According to vdW-DF2, a (110)-oriented tetragonal Co<sub>2</sub>CuAl<sub>2</sub> surface (I4/mmm, #139) (film thickness 6.0 Å) has an electronic density of states near the Fermi level (within about 0.2 eV) of 0.809 states/eV per atom, an electron spin polarization in an energy window around E<sub>F</sub> of -45.22 % and a largest on-site spin moment of 1.261 μ_B.
According to PBEsol, a (100)-oriented slab of VWRu (~8 Å thick, outermost Ru replaced by Os) has an electronic density of states near the Fermi level (within about 0.2 eV) of 1.005 states/eV per atom.
According to HSE06, a (001)-oriented tetragonal YRe<sub>4</sub>Si<sub>2</sub> surface (P4<sub>2</sub>/mnm, #136) (film thickness 10.3 Å) has an electronic density of states near the Fermi level (within about 0.2 eV) of 0.346 states/eV per atom.
According to HSEsol, the ThCr2Si2-type Fe2TbGe2(100) surface (thickness t = 5.9 Å) has an electronic density of states near the Fermi level (within about 0.2 eV) of 0.300 states/eV per atom, an electron spin polarization in an energy window around E<sub>F</sub> of 29.19 % and a largest on-site spin moment of 6.043 μ_B.
At the MS0 level, tetragonal LaIr<sub>2</sub>GeP (P4/nmm, #129) shows an electronic density of states near the Fermi level (within about 0.2 eV) of 0.451 states/eV per atom.
At the HSE06 level, a (100)-oriented tetragonal BaPt<sub>2</sub>Ga<sub>2</sub> surface (P4/nmm, #129) (film thickness 4.4 Å) (remark: doubtful) shows an electronic density of states near the Fermi level (within about 0.2 eV) of 0.334 states/eV per atom.
At the PBEsol level, a (0001)-oriented slab of Au<sub>3</sub>Cu (thickness ≈ 12 Å, indexed as {0001} in the underlying hexagonal cell, Zn substituted for the outermost Au) (remark: doubtful) shows an electronic density of states near the Fermi level (within about 0.2 eV) of 0.348 states/eV per atom.
According to PBEsol, a (111)-oriented L12 USn<sub>3</sub> surface (film thickness 5.2 Å) (remark: not the ground state; doubtful) has an electronic density of states near the Fermi level (within about 0.2 eV) of 2.107 states/eV per atom and a largest on-site spin moment of 2.348 μ_B.
According to r2SCAN, a (110)-oriented slab of Ti<sub>3</sub>Fe<sub>2</sub>Pd (roughly 8 angstroms thick, using the ordered phase's crystallographic axes, outermost iron atoms replaced by cobalt) has an electronic density of states near the Fermi level (within about 0.2 eV) of 0.688 states/eV per atom.
At the r2SCAN level, TiFe2Al5 (I4/mmm) shows an electronic density of states near the Fermi level (within about 0.2 eV) of 0.482 states/eV per atom, an electron spin polarization in an energy window around E<sub>F</sub> of -47.54 % and a largest on-site spin moment of 2.474 μ_B.
According to vdW-DF3-opt1, a (11-20)-oriented slab of Ru<sub>2</sub>Co<sub>2</sub>NiAl<sub>5</sub> (thickness ≈ 8 Å, indices referred to the ordered cell) has an electronic density of states near the Fermi level (within about 0.2 eV) of 0.703 states/eV per atom.
At the optPBE-vdW level, a two-dimensional structure of monoclinic VTe<sub>3</sub> (P2<sub>1</sub>/m, #11) (2-layer-thick film) shows an electronic density of states near the Fermi level (within about 0.2 eV) of 0.644 states/eV per atom, an electron spin polarization in an energy window around E<sub>F</sub> of 33.02 % and a largest on-site spin moment of 0.726 μ_B.
According to LDA, a (110)-oriented NaCl-type gallium telluride surface (film thickness 8.2 Å) has an electronic density of states near the Fermi level (within about 0.2 eV) of 0.420 states/eV per atom.
At the r2SCAN level, a (100)-oriented monoclinic Ca<sub>2</sub>Pd<sub>3</sub>Sb<sub>2</sub> surface (C2/m, #12) (film thickness 14.9 Å) shows an electronic density of states near the Fermi level (within about 0.2 eV) of 0.449 states/eV per atom.
At the rev-vdW-DF2 level, a (11-20)-oriented hexagonal ordered Hf<sub>2</sub>CSi<sub>0.5</sub>Ge<sub>0.5</sub> surface (P-6m2, #187) (film thickness 8.1 Å) shows an electronic density of states near the Fermi level (within about 0.2 eV) of 0.523 states/eV per atom.
At the HSE06 level, the (001) surface of KAgF3 (Pnma) (12.0 Å film) shows an electronic density of states near the Fermi level (within about 0.2 eV) of 0.181 states/eV per atom.
At the r2SCAN level, a (111)-oriented slab of Rh<sub>3</sub>Ga (~13 Å thick, outermost Ga replaced by In) shows an electronic density of states near the Fermi level (within about 0.2 eV) of 1.138 states/eV per atom.
According to HISS, a two-dimensional structure of monoclinic Hf<sub>2</sub>NbTe<sub>6</sub> (C2/m, #12) (2-layer-thick film) has an electronic density of states near the Fermi level (within about 0.2 eV) of 0.354 states/eV per atom.
According to r2SCAN, a (101)-oriented tetragonal Rh<sub>5</sub>Zn surface (P4/mmm, #123) (film thickness 13.1 Å) has an electronic density of states near the Fermi level (within about 0.2 eV) of 1.362 states/eV per atom.
According to N12, a (100)-oriented tetragonal CaPt<sub>3</sub>Si surface (I4mm, #107) (film thickness 4.0 Å) (remark: doubtful) has an electronic density of states near the Fermi level (within about 0.2 eV) of 0.205 states/eV per atom.
According to r2SCAN, a (010)-oriented monoclinic Ba<sub>3</sub>LaO<sub>4</sub> surface (C2/m, #12) (film thickness 7.5 Å) has an electronic density of states near the Fermi level (within about 0.2 eV) of 0.361 states/eV per atom.
At the PBEsol level, a (100)-oriented tetragonal VCr<sub>8</sub> surface (I4/mmm, #139) (film thickness 17.0 Å) (remark: doubtful: a missing or small moment may come from starting with too little spin, or none) shows an electronic density of states near the Fermi level (within about 0.2 eV) of 0.885 states/eV per atom.
At the r2SCAN level, the (11-20) surface of CaYPt4Sn2 (P-6m2) (11.3 Å film) shows an electronic density of states near the Fermi level (within about 0.2 eV) of 0.485 states/eV per atom.
At the PBEsol level, the (010) surface of Y4CuIn (P21/m) (3.5 Å film) shows an electronic density of states near the Fermi level (within about 0.2 eV) of 1.422 states/eV per atom.
At the rMS-RPBEl level, a (100)-oriented tetragonal NbNi<sub>2</sub>Si<sub>2</sub> surface (I4/mmm, #139) (film thickness 7.2 Å) shows an electronic density of states near the Fermi level (within about 0.2 eV) of 0.774 states/eV per atom.
According to PBEsol, a (0001)-oriented trigonal Au<sub>5</sub>In<sub>2</sub>Sb<sub>2</sub> surface (P-3m1, #164) (film thickness 13.6 Å) (remark: doubtful) has an electronic density of states near the Fermi level (within about 0.2 eV) of 0.437 states/eV per atom.
According to HSE12s+SOC, a (100)-oriented tetragonal PdZrSb<sub>2</sub> surface (P4/nmm, #129) (film thickness 6.3 Å) (remark: doubtful) has an electronic density of states near the Fermi level (within about 0.2 eV) of 0.453 states/eV per atom.
According to r2SCAN, cubic LaYNiCu (F-43m, #216) has an electronic density of states near the Fermi level (within about 0.2 eV) of 0.719 states/eV per atom and an average Fermi velocity of 4.307 10⁵ m/s.
According to PBEsol, rhombohedral Rh<sub>2</sub>Co<sub>5</sub> (R-3m, #166) has an electronic density of states near the Fermi level (within about 0.2 eV) of 1.275 states/eV per atom, a polycrystalline shear modulus in the Voigt-Reuss-Hill approximation of 123.3 GPa, a polycrystalline Young's modulus (Hill) of 315.8 GPa, a stiffness matrix element C11 of 447.0 GPa, a stiffness matrix element C12 of 160.0 GPa and a stiffness matrix element C13 of 124.6 GPa.
According to BEEF-vdW, the (11-20) surface of La4In3 (R-3) (14.6 Å film) has an electronic density of states near the Fermi level (within about 0.2 eV) of 1.037 states/eV per atom.
According to PBEsol, a (100)-oriented monoclinic MgAg<sub>3</sub>ZnGa surface (P2<sub>1</sub>/m, #11) (film thickness 7.4 Å) (remark: doubtful) has an electronic density of states near the Fermi level (within about 0.2 eV) of 0.392 states/eV per atom.
At the HSE12s level, the (110) surface of RuNi4Al5 (C2/m) (7.7 Å film) shows an electronic density of states near the Fermi level (within about 0.2 eV) of 0.354 states/eV per atom.